Calculations on an In atom (neighbours O at 2.06, 2.07, 2.12, 2.20 and 2.21 Å; nearest metal Ga at 2.92 Å; 2.49 Å from the defect) at an O vacancy holding two H (charge +1; as two H on metals; the missing O was bonded to 2 In and 1 Ga; nearest metals Ga at 1.7 Å, In at 2.0 Å, In at 2.4 Å, Ga at 3.3 Å and Zn at 3.9 Å) in low-density a-InGaZnO4 model with ρ = 4.75 g·cm⁻³ with r2SCAN (remark: a learned potential made the glass; the structure isn't a minimum in HSE06; this method's Ga and In couplings were 30 to 70% too small in two measured radicals; the isotropic part lacks core polarization; this form is never the stable one in HSE06) yield a ¹¹⁵In hyperfine tensor average (Axx + Ayy + Azz)/3 of -132 MHz, a principal value of A(¹¹⁵In) with the smallest magnitude of -125 MHz, a principal ¹¹⁵In hyperfine coupling constant of intermediate magnitude of -134 MHz and a ¹¹⁵In hyperfine interaction along the principal axis of strongest coupling of -136 MHz.